Calculated properties

compound	space group	system	method	Sn displacement from the ideal lattice site [Å]
alpha-Al2O3	R-3c	Sn on Al's site, charge -1	DFT-r2SCAN	0.42